When H2 adsorbed on TiN(111), with a full layer of O in the places of the next N, and H on one O in three, carrying the product of O-H* + CoCp(CO)2 → O-Co(CO)2* + CpH (0.93 nm² supercell) is calculated with r2SCAN+rVV10 (remark: includes a rearrangement of the surface; the precursor's own reaction is doubtful), the shortest distance from the molecule's H to the surface's Co is 1.72 Å, the elongation of the molecule's most stretched H-H bond on adsorption is 9 % and the net Bader charge of the adsorbed molecule is -0.01 e.
We ran transition-state theory on ωB97M-V//r2SCAN+rVV10 on H2O adsorbed on a full inhibitor layer of butyl(dimethylamino)dimethylsilane (bound by SiMe2(nBu)(NMe2) + H* → SiC6H15* + C2H7N; 2.1 per nm²) on amorphous SiO2 with 4.1 OH per nm² (1.45 nm² cell) (remark: r2SCAN+rVV10 missed its lab check on layers' densities and losses; one patch of a glass that a learned potential made; the slab has a lower form) and found that its log10 of the rate constant of molecular desorption in s⁻¹ (150 °C) is 12.3.
When the reaction HfCl4 → HfCl3* + Cl* at a full inhibitor layer of methanethiol (bound by MeSH + OH* → CH3S* + H2O; 3.3 per nm²), less one molecule per cell, on amorphous HfO2 with 6.7 OH per nm² (1.19 nm² cell, gas at 10 Pa) is calculated with transition-state theory on ωB97M-V//r2SCAN+rVV10 (remark: not checked against measurements; one patch of a glass that a learned potential made; with estimated vibrations), the log10 of the rate constant of the reaction from the adsorbed state in s⁻¹ (250 °C) is 5.0.
When the reaction [C4H9S]* + Ru(acac)2(CO)2 → [C4H9S]Ru(acac)2(CO)* + CO (Ru(acac)2(CO)2 = bis(acetylacetonato)dicarbonylruthenium) at a full inhibitor layer of butanethiol (bound by BuSH → C4H9S* + ½ H2; 5.7 per nm²), less one molecule per cell, on bare ruthenium(0001) (1.57 nm² supercell) is calculated with rev-vdW-DF2//r2SCAN+rVV10 (remark: not checked against measurements; from a constrained structure, not a true saddle), the transition-state energy (relative to the separated reactants) is 4.46 eV and the activation barrier (from the adsorbed state) is 5.14 eV.